Simulation summary

[r²SCAN] Zr diffusion along the Σ3(111)[1-10] symmetric tilt GB in fcc Al (remark: this method missed its lab check): energy of the substitutional Zr above the most stable state of Zr there = 0.00 eV, energy of the pair of substitutional Zr and a vacancy on Al sites above the most stable state of Zr there = 0.47 eV